formula & symmetry & case & functional & remark & result \\
\hline
ZrTi2PtSi4 & Pm & Ag substituting for Pt, 1 in 4 & DFT (PBEsol) & - & substitution energy 1.46 eV \\
tetragonal ordered In₀.₈Ga₀.₂P₀.₈As₀.₂ & I4̄m2 & (100) facet, 4.1 Å slab & DFT (r2SCAN) & - & calculated band gap Eg 1.54 eV \\
orthorhombic MgP₂ (magnesium phosphide) & Pna2₁ & Te-on-P substitution (TeP) (site 2 of 2), 1 of 16 replaced & hybrid DFT (HSE06) & - & substitution energy 1.32 eV \\
2H delafossite copper gallium oxide & - & neutral Cu-site vacancy (VCu), periodic cell with 32 atoms & DFT (r2SCAN) & - & average outward displacement of the defect's nearest neighbors 0.047 angstrom; max. displacement of host atoms 0.047 angstrom \\
HfTi₂Te₆ (hafnium titanium telluride) & - & Bi-on-Ti substitution (BiTi) in a sheet, 1 of 8 replaced & r2SCAN+rVV10 & doubtful: it includes the strain energy of another functional's geometry & substitution energy 2.40 eV \\
V2Co2Au & P4/mbm & (100) surface, 6.8 Å film & DFT (PBEsol) & doubtful: the cells may be in different spin or electronic states, so their differences needn't come from the stated change & mean density of states in a window of roughly ±0.2 eV centred on EF 1.182 states/eV per atom \\
monoclinic AmI₂ (americium(II) iodide) & P2₁/c & Se-on-I substitution (SeI) (3-fold site), 1 of 16 replaced & DFT (r2SCAN) & - & total spin moment per cell 55 μB; maximum local spin moment 6.702 μB \\
rhombohedral Fe-Co-Ni compound FeCo₂Ni₂ & R3m & - & DFT (r2SCAN) & - & net magnetization 1.57 μB per atom \\